Calculated properties

PBEsol predicts that Pt2GeSi (space group P4mm) has a lowest zone-center optical phonon frequency (negative if imaginary) of 83.25 1/cm.
SevenNet-0 (machine-learned potential) gives Pt3PdGe2Si2 (space group Pm) a lowest zone-center optical phonon frequency (negative if imaginary) of 21.01 1/cm.
PET-OMAD-S (machine-learned potential) predicts that rhombohedral SrHg$_{4}$S$_{5}$ (space group No. 166) has a lowest zone-center optical phonon frequency (negative if imaginary) of -127.1 1/cm.
PBEsol predicts that SnSi7 (space group P3m1) (on the lattice of GeSi7) has a lowest zone-center optical phonon frequency (negative if imaginary) of 47.01 1/cm.
PET-OMat-S (machine-learned potential) gives κ-Fe$_{3}$AlC (space group No. 221) a lowest zone-center optical phonon frequency (negative if imaginary) of 177.3 1/cm.
PBEsol gives GaBSb2 (space group P-4m2) a lowest zone-center optical phonon frequency (negative if imaginary) of 59.27 1/cm.
PBEsol gives tetragonal CoCuAl (space group No. 107) a lowest zone-center optical phonon frequency (negative if imaginary) of 209.6 1/cm.
SevenNet-0 (machine-learned potential) predicts that trigonal GaAl$_{3}$As$_{2}$Sb$_{2}$ (space group No. 156) has a lowest zone-center optical phonon frequency (negative if imaginary) of 43.51 1/cm.